| Formula | Case | Theory | Remark | Quadrupole coupling C_Q of ¹⁷O [MHz] |
|---|---|---|---|---|
| non-crystalline In–Ga–Zn oxide with [In]:[Ga]:[Zn] = 5:1:6 | O atom (bonded to 1 In and 3 Zn at 1.93 to 2.16 Å) (the higher in coupling of 2 such), defect-free, melt-quenched sample 6 | HSE06 on r²SCAN geometries | such values missed their lab check; a learned potential made the glass | 2.66 |